DFT results

* orthorhombic SrAgSi3 in Fmm2: optB86b-vdW mean density of states in a window of roughly ±0.4 eV centred on EF 0.260 states/eV per atom
* tetragonal Pt2ZnAl in P4/mmm: PBEsol mean density of states in a window of roughly ±0.4 eV centred on EF 0.237 states/eV per atom, ω_max(Γ) of the simulation cell 312.1 1/cm
* Ag2B in Pnnm, on the lattice of Pd2B: r2SCAN+SOC mean density of states in a window of roughly ±0.4 eV centred on EF 0.454 states/eV per atom
* hP12-tungsten diboride in P6_3/mmc: AM05 mean density of states in a window of roughly ±0.4 eV centred on EF 0.272 states/eV per atom
* LuTi2Al3Ga in Fmm2: OFR2 mean density of states in a window of roughly ±0.4 eV centred on EF 0.839 states/eV per atom, LuTi2Ga4–LuTi2Al4 mixing energy (I4/mmm endmembers as reference) -2.613 meV/atom
* orthorhombic La3HfSc2Ga6 in Cmmm: HISS mean density of states in a window of roughly ±0.4 eV centred on EF 0.446 states/eV per atom
* monoclinic Ti2MoZr6N3 in C2/m, -3% uniaxial strain along [010]: r2SCAN+rVV10 mean density of states in a window of roughly ±0.4 eV centred on EF 0.660 states/eV per atom, strain energy Es 6.774 meV/atom, uniaxial tensile stress (negative in compression) -4.292 GPa
* tetragonal Cu4InAu3Sn4 in I-42m: LDA mean density of states in a window of roughly ±0.4 eV centred on EF 0.350 states/eV per atom